Crystal; Space group; Case; measured; Theory; Result
BaAu2; P6/mmm; -; -; PBE; "density of states within about 0.2 eV of the Fermi level 0.316 states/eV per atom; mean Fermi velocity 6.808 10⁵ m/s"
WTaGe; No. 156; -; -; PBEsol; elastic Debye temperature 277.4 K
MAX-phase Ti₂CGe; -; -; resistivity = 30 μΩ cm (211 MAX phase, 300 K); PBEsol; resistivity at 300 K 16 μΩ cm
GeSi3; P3m1; -1% uniaxial strain along [0001]; -; PET-OMAD-S (machine-learned potential); volume 20 Å³/atom
VRuSi; F-43m; -; -; LDA; "density of states within about 0.2 eV of the Fermi level 1.532 states/eV per atom; mean Fermi velocity 2.354 10⁵ m/s"
Pb₂CaP₂; No. 164; -; -; PBEsol; "elastic constant C44 13.62 GPa; Poisson's ratio (Hill average) 0.262; longitudinal speed of sound in a polycrystal 3.064 km/s; transverse speed of sound in a polycrystal 1.740 km/s; elastic Debye temperature 192.7 K"
alpha-diplatinum silicide; -; under 2.5 GPa; -; PBEsol; elastic Debye temperature 292.0 K
SrAu2Si2; I4/mmm; -; -; LAK; theoretical band gap 0.0 eV